Simulation summary

r2SCAN with semicore states gives an O atom (bonded to 2 In and 1 Ga at 1.86 to 2.13 Å) in amorphous In-Ga-Zn oxide (In:Ga:Zn = 1:1:2) (defect-free, quenched sample 2) (remark: such values missed their lab check; a learned potential made the glass) a ¹⁷O quadrupolar coupling constant C_Q of 5.67 MHz.